Calculated properties

Within SevenNet-0+D3(BJ) (machine-learned potential), a 2D sheet of monoclinic HfSnS<sub>2</sub>Se<sub>2</sub> [Pm] (1L) is found to have a cleavage energy E<sub>cl</sub> of 0.35 J/m².
A 2D sheet of 2H beta-GaSe (3L) was studied in PBE+D3(BJ), where its cleavage energy E<sub>cl</sub> equals 0.30 J/m².
Within PET-OMAD-S+D3(BJ) (machine-learned potential), a sheet of MoSeTe [Pmma] (1 layer) is found to have a cleavage energy E<sub>cl</sub> of 0.93 J/m².
Within PBE+D3(BJ), a 2D sheet of trigonal Ga<sub>2</sub>TeSe [P-3m1] (1L) is found to have a cleavage energy E<sub>cl</sub> of 0.31 J/m².
A 2D sheet of tetragonal LiSbO<sub>2</sub> [P4mm] (3L) was studied in rev-vdW-DF2, where its cleavage energy E<sub>cl</sub> equals 0.23 J/m².
Within PBE+D3(BJ), a 2D sheet of trigonal GeSSe [P3m1] (2L) is found to have a cleavage energy E<sub>cl</sub> of 0.38 J/m².
A 2D sheet of hexagonal BN [P-6m2] (5L) was studied in LDA, where its cleavage energy E<sub>cl</sub> equals 0.16 J/m².
Within PBE+D3(BJ), a 2D sheet of trigonal ZrSeTe [P3m1] (2L) is found to have a cleavage energy E<sub>cl</sub> of 0.51 J/m².